{"formula": "(111) surface of TiN with a full oxygen overlayer where the next nitrogen layer would lie and hydrogen on every third oxygen atom", "case": "F atom (bonded to Mo, and to Ti of the surface; accepting an H bond from O; one of 3 alike) of intact adsorbed MoF6, θ = 1.08 nm⁻²", "xc": "RPBE ΔSCF on r2SCAN+rVV10 geometries", "remark": "not checked against measurements; an idealized termination; may be in another magnetic state; a bond of the surface opens", "F 1s binding energy shift relative to F bonded to Mo in gas-phase MoF6 (work function of the adsorbate-free surface added) [eV]": -4.99}